## C5H8S3 (space group C2/c)
rVV10 results
harmonic mean of the directional hole effective masses: 2.622 m_0